surface step NH3* + F* → NH2* + HF* on the Si/Ti-terminated (0001) face of Ti5Si3 / rev-vdW-DF2 (remark: this method missed its lab check; the program warned about an electronic state) / activation barrier from the separately adsorbed reactants 2.12 eV
surface reaction Mo(OH)Cl4(ads) + H(ads) → MoCl4(ads) + H2O(ads) on Mo/N-terminated β-Mo2N(001) / RPBE//rev-vdW-DF2 (remark: only an estimate, as no saddle converged) / activation barrier from the separately adsorbed reactants 1.90 eV
Al(CH3)3(a) + MoO2I2(a) → Al(CH3)3I(a) + MoO2I(a) on a Mo(111) surface / r²SCAN+rVV10//rev-vdW-DF2 (remark: the same calculation in rev-vdW-DF2 missed its lab check; a bond is so stretched that an adsorbate may be little more than its pieces; the barrier may be far too high, as the path may not begin at the reactant's lowest pose; only an estimate, as no saddle converged; further bonds break past the saddle) / activation barrier from the separately adsorbed reactants 3.49 eV
the reaction Ru(CH2CHCHCH2)(PhEt)* + O* → Ru(CH2CHCHCH)(PhEt)* + OH* on Ru(0001) precovered with 5.0 O per nm², 1.59 nm² cell, PhEt: ethylbenzene / r²SCAN+rVV10//rev-vdW-DF2 (remark: the same calculation in rev-vdW-DF2 missed its lab check on clean surfaces' barriers; a pose with a barely broken bond is lower; an adsorbed state may be short-lived) / activation barrier from the separately adsorbed reactants 1.64 eV
elementary step Al(CH3)2Cl2* + TiCl3* → Ti(CH3)Cl3* + Al(CH3)Cl2* on Al-terminated Al3Ti(110) / r²SCAN+rVV10//rev-vdW-DF2 (remark: the same calculation in rev-vdW-DF2 missed its lab check; may include the slab's own magnetism; the barrier may be too low, as DFT didn't follow the whole path; only an estimate, as no saddle converged) / activation barrier from the separately adsorbed reactants 0.74 eV
reaction Rh(CH2CHCH2)(CO)2* + H* → Rh(CO)2* + CH3CHCH2* on Si-terminated MnP-type RhSi(011) (axes b < a < c) precovered with 12.6 H per nm², lateral cell area: 1.58 nm² / RPBE//rev-vdW-DF2 (remark: the layer rearranges into a higher form than its reference, and a lower one may exist; the barrier may be too low, as DFT didn't follow the whole path; DFT didn't follow the whole path) / activation barrier from the separately adsorbed reactants 1.00 eV
reaction Cu(hfac)(cod)* + O* → Cu(cyclo[CH2CH2CHCHCH2CHCHCH])(hfac)* + OH* on Cu(111), cod: 1,5-cyclooctadiene, hfac: hexafluoroacetylacetonate / optB88-vdW//rev-vdW-DF2 (remark: the same calculation in rev-vdW-DF2 missed its lab check; a lower minimum lies just before the saddle) / activation barrier from the separately adsorbed reactants 0.64 eV
SiH4* + Cl* -> SiH3* + HCl* on Ni/Si-terminated NiSi(111), Cl precoverage 6.9 per nm², lateral cell area: 1.16 nm² / optB88-vdW//rev-vdW-DF2 (remark: the same calculation in rev-vdW-DF2 missed its lab check on clean surfaces' barriers; the layer rearranges into a higher form than its reference, and a lower one may exist; the surface itself rearranges; DFT didn't follow the whole path) / activation barrier from the separately adsorbed reactants 1.70 eV
the reaction Rh(EtCp)(chd)* + O* → Rh(EtCp)* + cyclo[CH(O)CHCH2CH2CHCH]* on Rh(100), chd: 1,3-cyclohexadiene / r²SCAN+rVV10//rev-vdW-DF2 (remark: the same calculation in rev-vdW-DF2 missed its lab check; the path may rise further; only an estimate, as no saddle converged) / activation barrier from the separately adsorbed reactants 0.49 eV
the reaction TaF5* + H* → TaF4* + HF* on Si-terminated TaSi2(10-12) precovered with 13.8 H per nm², 1.53 nm² cell / optB88-vdW//rev-vdW-DF2 (remark: the same calculation in rev-vdW-DF2 missed its lab check on clean surfaces' barriers; the surface itself rearranges; the barrier may be too high, as the path starts above the reactants' lowest state; the layer rearranges into a higher form than its reference, and a lower one may exist; the barrier may be too low, as DFT didn't follow the whole path; DFT didn't follow the whole path) / activation barrier from the separately adsorbed reactants 2.13 eV
surface reaction Al(N(CH3)2)(ads) + H(ads) → Al(ads) + HN(CH3)2(ads) on RuAl(110) with Al/Ru termination / r²SCAN+rVV10//rev-vdW-DF2 (remark: the same calculation in rev-vdW-DF2 missed its lab check; the saddle is only one stage's, and another may be higher; DFT didn't follow the whole path; the slab's lower magnetic state isn't used) / activation barrier from the separately adsorbed reactants 1.48 eV
reaction Ir(CH2CHCHCH2)(Cp)* + H* → Ir(CH2CHCHCH2)* + CpH* on Ir(100) / r²SCAN+rVV10//rev-vdW-DF2 (remark: the same calculation in rev-vdW-DF2 missed its lab check; the path may rise further; only an estimate, as no saddle converged) / activation barrier from the separately adsorbed reactants 0.80 eV
the reaction MoF5* + SiI3* → MoF4* + SiFI3* on Mo/Si-terminated tetragonal MoSi2(110) / optB88-vdW//rev-vdW-DF2 (remark: the same calculation in rev-vdW-DF2 missed its lab check; only an estimate, as no saddle converged; further bonds break past the saddle) / activation barrier from the separately adsorbed reactants 0.79 eV
reaction Cu(C2H5)* + H* → Cu* + C2H6* on Al/Cu-terminated θ-CuAl2(101) / rev-vdW-DF2 (remark: this method missed its lab check) / activation barrier from the separately adsorbed reactants 1.04 eV
the reaction CH3NC(CH3)NCH* + O* → CH3NC(CH3)NC* + OH* on Co(0001) / r²SCAN+rVV10//rev-vdW-DF2 (remark: the same calculation in rev-vdW-DF2 missed its lab check) / activation barrier from the separately adsorbed reactants 1.23 eV
reaction Hf(CH3O)(MeCp)2(CH3)* + H* → Hf(CH3O)(MeCp)2* + CH4* on Si-terminated HfSi(210) (axes b < c < a) / optB88-vdW//rev-vdW-DF2 (remark: the same calculation in rev-vdW-DF2 missed its lab check) / activation barrier from the separately adsorbed reactants 1.87 eV
the reaction CoCl2* + H* → CoCl* + HCl* on Al/Co-terminated CoAl(110) precovered with 6.6 H per nm², 0.91 nm² cell / r²SCAN+rVV10//rev-vdW-DF2 (remark: the same calculation in rev-vdW-DF2 missed its lab check on clean surfaces' barriers; the energy of spin polarization is rev-vdW-DF2's; only an estimate, as no saddle converged; the slab's lower magnetic state isn't used) / activation barrier from the separately adsorbed reactants 1.43 eV / reverse activation barrier from the separately adsorbed products 0.06 eV / energy of the transition state less that on the clean surface, both relative to the gas -0.48 eV
the reaction AlCl3* + NiCl2* → AlCl4* + NiCl* on Al-terminated NiAl(100) / rev-vdW-DF2 (remark: this method missed its lab check; close to its periodic image, so may depend on the cell's size) / activation barrier from the separately adsorbed reactants 0.77 eV
NiCl2* + Al* -> AlCl* + NiCl* on Ni (111) / r²SCAN+rVV10//rev-vdW-DF2 (remark: the same calculation in rev-vdW-DF2 missed its lab check; the saddle is only one stage's, and another may be higher; a lower minimum lies just before the saddle; DFT didn't follow the whole path; the top lies below the separated reactants or products) / activation barrier from the separately adsorbed reactants -0.10 eV
the reaction Hf(MeCp)(NH)* + H* → Hf(NH)* + MeCpH* on Hf/N-terminated HfN(100), MeCpH: 1-methylcyclopentadiene / optB88-vdW//rev-vdW-DF2 (remark: the same calculation in rev-vdW-DF2 missed its lab check; the saddle is only one stage's, and another may be higher; a lower path, on which other bonds change too, may exist; DFT didn't follow the whole path) / activation barrier from the separately adsorbed reactants 2.21 eV
surface step Si3H8* + F* → SiH3SiH2SiH2* + HF* on Si-terminated tetragonal WSi2(112) with 14.5 F per nm² already adsorbed, lateral cell area: 1.24 nm² / rev-vdW-DF2 (remark: this method missed its lab check on clean surfaces' barriers; the surface itself rearranges; the layer rearranges into a lower form than its reference; the layer has a lower arrangement that the search missed; may include a further rebuilding of the surface) / activation barrier from the separately adsorbed reactants 1.93 eV
reaction Cu(hfac)(cod)* + H* → Cu(cod)* + Hhfac* on Al/Cu-terminated η2-CuAl(001) (axes b < c < a), Hhfac: hexafluoroacetylacetone (enol), cod: 1,5-cyclooctadiene, hfac: hexafluoroacetylacetonate / r²SCAN+rVV10//rev-vdW-DF2 (remark: the same calculation in rev-vdW-DF2 missed its lab check; an adsorbed state has a lower form, perhaps behind a barrier; a lower path, on which other bonds change too, may exist; the path's real top is probably higher; probably too high; only an estimate, as no saddle converged) / activation barrier from the separately adsorbed reactants 1.30 eV
the reaction MoO2Br2* + Si* → MoO2Br* + SiBr* on Si-terminated Mo3Si(110) precovered with 11.8 O per nm², 1.35 nm² cell / RPBE//rev-vdW-DF2 (remark: the surface itself rearranges; the layer rearranges into a higher form than its reference, and a lower one may exist; the layer has a lower arrangement that the search missed; the barrier may be too low, as DFT didn't follow the whole path; DFT didn't follow the whole path) / activation barrier from the separately adsorbed reactants 1.49 eV
reaction Si3H8* + F* -> SiH3SiH2SiH2* + HF* on silicon-terminated ZrSi2(021) (axis order c < a < b) / RPBE//rev-vdW-DF2 (remark: an adsorbed state has a lower form, perhaps behind a barrier; a pose with a barely broken bond is lower; the path may rise further; a lower path, on which other bonds change too, may exist; only an estimate, as no saddle converged) / activation barrier from the separately adsorbed reactants 0.97 eV
the reaction Pt(MeCp)(CH3)3* + H* → Pt(MeCp)(CH3)2* + CH4* on Pt(111) / optB88-vdW//rev-vdW-DF2 (remark: the same calculation in rev-vdW-DF2 missed its lab check) / activation barrier from the separately adsorbed reactants 1.13 eV
reaction HI* + O* → OH* + I* on Sc/Si-terminated ScSi(010) (axes c < a < b) / r²SCAN+rVV10//rev-vdW-DF2 (remark: the same calculation in rev-vdW-DF2 missed its lab check; the top lies below the separated reactants or products) / activation barrier from the separately adsorbed reactants -0.04 eV
reaction ZrBr4* + Al* → ZrBr3* + AlBr* on Al-terminated D023-ZrAl3(110) / r²SCAN+rVV10//rev-vdW-DF2 (remark: the same calculation in rev-vdW-DF2 missed its lab check; the saddle is only one stage's, and another may be higher; the barrier may be too low, as DFT didn't follow the whole path; DFT didn't follow the whole path) / activation barrier from the separately adsorbed reactants 1.03 eV